1. monoclinic AlBMn [C2/m]: PBEsol+DMFT largest long-lived d-shell local moment in the paramagnetic state 0.191 Bohr magnetons, largest instantaneous d-shell moment m_inst 1.868 Bohr magnetons, quasiparticle mass renormalization 1.341
2. tetragonal AlGaIr2Mn2Ti2 [P-4m2], in the unit cell of Ti2Mn2Co2GaAl: PBEsol+DMFT largest long-lived d-shell local moment in the paramagnetic state 0.888 Bohr magnetons, largest instantaneous d-shell moment m_inst 2.007 Bohr magnetons, quasiparticle mass renormalization 1.721
3. tetragonal B2FeIrLa [I-4m2]: PBEsol+DMFT largest long-lived d-shell local moment in the paramagnetic state 0.231 Bohr magnetons, largest instantaneous d-shell moment m_inst 1.727 Bohr magnetons, quasiparticle mass renormalization 1.215
4. tetragonal CoNi5PdPt [P4/mmm], uniaxially strained by -0.5% along [110]: PBEsol+DMFT largest long-lived d-shell local moment in the paramagnetic state 1.557 Bohr magnetons, largest instantaneous d-shell moment m_inst 1.854 Bohr magnetons
5. IrCo2CuGa4 [R-3m]: PBEsol+DMFT largest long-lived d-shell local moment in the paramagnetic state 0.276 Bohr magnetons, largest instantaneous d-shell moment m_inst 1.391 Bohr magnetons, quasiparticle mass renormalization 1.391
6. orthorhombic AlTi6W5 [Immm], uniaxially strained by +1.5% along [100]: PBEsol+DMFT largest long-lived d-shell local moment in the paramagnetic state 0.112 Bohr magnetons, largest instantaneous d-shell moment m_inst 1.601 Bohr magnetons, quasiparticle mass renormalization 1.069
7. tetragonal Te4V5 [I4/m], at a pressure of 3 GPa: PBEsol+DMFT largest long-lived d-shell local moment in the paramagnetic state 1.631 Bohr magnetons, largest instantaneous d-shell moment m_inst 2.448 Bohr magnetons, quasiparticle mass renormalization 3.363
8. orthorhombic CuNi4Pt3 [Pmm2]: PBEsol+DMFT largest long-lived d-shell local moment in the paramagnetic state 0.403 Bohr magnetons, largest instantaneous d-shell moment m_inst 1.054 Bohr magnetons, quasiparticle mass renormalization 1.895
9. β-molybdenum digermanide, uniaxially strained by -1.5% along [100]: PBEsol+DMFT largest long-lived d-shell local moment in the paramagnetic state 0.000 Bohr magnetons, largest instantaneous d-shell moment m_inst 1.711 Bohr magnetons, quasiparticle mass renormalization 1.070
10. tetragonal Mn7Pd9 [I4/mmm]: PBEsol+DMFT (remark: not the ground state) largest long-lived d-shell local moment in the paramagnetic state 4.075 Bohr magnetons, largest instantaneous d-shell moment m_inst 4.149 Bohr magnetons
11. monoclinic Pd7V5 [C2/m]: PBEsol+DMFT largest long-lived d-shell local moment in the paramagnetic state 0.811 Bohr magnetons, largest instantaneous d-shell moment m_inst 2.138 Bohr magnetons, quasiparticle mass renormalization 1.557
12. CoB [Pnma]: PBEsol+DMFT largest long-lived d-shell local moment in the paramagnetic state 0.073 Bohr magnetons, largest instantaneous d-shell moment m_inst 1.405 Bohr magnetons, quasiparticle mass renormalization 1.287